Compound	Case	Theory	Remark	Stable charge state at the VBM of Al$_{0.25}$Ga$_{0.75}$N [e]	Favored charge state under n-type-limit conditions, E$_F$ = E$_C$ of Al$_{0.25}$Ga$_{0.75}$N [e]
interfacial N dangling bond backed by two Si and one Ga, with F added, in Si$_3$N$_4$ on the polar faces of Al$_{0.25}$Ga$_{0.75}$N	1.3 Å into a-Si$_3$N$_4$ from interface 1, where Si$_3$N$_4$ meets the metal-polar (0001) face of Al$_{0.25}$Ga$_{0.75}$N	TASK	one site in one model; shallow levels aren't counted; a lower structure may be missing; the passivant doesn't stay bonded at the defect; the defect moves or rebonds away from this site	-1	-2